{"formula": "solid Ag4(C6H14PSSe)4 (C6H14PSSe has SMILES CC(C)P(=S)([Se-])C(C)C)", "case": "molecular crystal, space group P21/c, 4 formula units per primitive cell, an ordered model of a disordered crystal", "xc": "rev-vdW-DF2", "average Ag–S bond length [angstrom]": 2.513, "average Ag–Se bond length [angstrom]": 2.635, "mean ligand-bridged Ag–Ag distance [angstrom]": 3.017, "minimum intermolecular C–H distance [angstrom]": 2.52, "minimum intermolecular S–H distance [angstrom]": 2.78, "intermolecular d_min(H···H) [angstrom]": 2.10}